According to ωB97M-V//r²SCAN+rVV10, H2O adsorbed on a full inhibitor layer of octylphosphonic acid (bound by OctPO3H2 + OH* → PC8H17O3* + H* + H2O; 5.0 per nm²) on OH-terminated amorphous HfO2 (6.7 OH nm⁻²) (1.19 nm² cell) (remark: r2SCAN+rVV10 missed its lab check on layers' densities and losses; one patch of a glass that a learned potential made) has a molecular adsorption energy (negative if bound) of -0.27 eV. According to optB88-vdW//r²SCAN+rVV10, the reaction [C6H6N]* + Hf(MeCp)2Me2 → Me* + [C6H6N]Hf(MeCp)2Me* (Hf(MeCp)2Me2 = dimethylbis(methylcyclopentadienyl)hafnium) at a full inhibitor layer of aniline (bound by aniline → C6H6N* + ½ H2; 1.9 per nm²), less one molecule per cell, on Ru (0001), bare (1.57 nm² cell) (remark: not checked against measurements; from a constrained structure, not a true saddle; the true top may be higher) has a transition-state energy (relative to the separated reactants) of -1.07 eV.